SrLaPd2Sb2 (space group P63/mmc); r²SCAN+rVV10; enthalpy of formation -1.14 eV/atom
LiHgAsCl6 (space group C2); r²SCAN+rVV10 shifted to the HSE06 gap; photon energy at which the direct absorption coefficient reaches 1 μm⁻¹ 3.49 eV; calculated absorption threshold measured from the band-gap energy 0.14 eV; photon energy at which the direct absorption coefficient reaches 10 μm⁻¹ 3.91 eV; direct absorption coefficient at 589 nm 0.00 per μm; η_max of an ideal 0.5 μm thick solar cell (direct transitions only) 1.2 %